DFT results

* In₀.₈₁₂₅Ga₀.₁₈₇₅As₀.₄₃₇₅Sb₀.₅₆₂₅/AlSb, coherently strained to (110)-oriented GaSb: HSE06 with spin–orbit coupling hole barrier from the first layer into the second 0.302 eV, calculated first layer's gap 0.171 eV
* Al₀.₈₁₂₅In₀.₁₈₇₅N/In₀.₀₆₂₅Al₀.₁₂₅Ga₀.₈₁₂₅N, coherently strained to (0001)-oriented GaN: HSE06 with spin–orbit coupling (remark: this method failed a lab check: barrier for holes) hole barrier from the first layer into the second -0.399 eV
* AlN/Ga₀.₈₁₂₅In₀.₁₈₇₅N, coherently strained to (0001)-oriented GaN: HSE06 with spin–orbit coupling (remark: this method failed a lab check: barrier for holes) hole barrier from the first layer into the second -0.671 eV
* LaScO₃/La₀.₅Y₀.₅Al₀.₅Lu₀.₅O₃, coherently strained to (001)-oriented La₀.₅Y₀.₅Al₀.₅Lu₀.₅O₃: a dielectric-dependent hybrid with spin–orbit coupling hole barrier from the first layer into the second 0.072 eV
* Ga₀.₀₆₂₅In₀.₉₃₇₅Sb/Ga₀.₆₂₅In₀.₃₇₅Sb, coherently strained to (110)-oriented In₀.₆₈₇₅Al₀.₃₁₂₅Sb: HSE06 with spin–orbit coupling (remark: a layer has next to no gap) hole barrier from the first layer into the second -0.008 eV, calculated first layer's gap 0.116 eV
* Al₀.₆₈₇₅In₀.₃₁₂₅N/Al₀.₈₁₂₅In₀.₁₈₇₅N, coherently strained to (0001)-oriented ZnO: HSE06 with spin–orbit coupling (remark: this method failed a lab check: barrier for holes) hole barrier from the first layer into the second 0.080 eV
* Hg0.5625Cd0.4375S0.375Te0.625/Hg0.5Cd0.5Se0.625Te0.375 on GaSb(110): HSE06 with spin–orbit coupling hole barrier from the first layer into the second 0.082 eV, calculated second layer's gap 0.412 eV
* In₀.₁₂₅Al₀.₆₂₅Ga₀.₂₅N/Al₀.₈₁₂₅In₀.₁₈₇₅N, coherently strained to (101̄0)-oriented AlN: HSE06 with spin–orbit coupling (remark: this method failed a lab check: barrier for holes) hole barrier from the first layer into the second 0.192 eV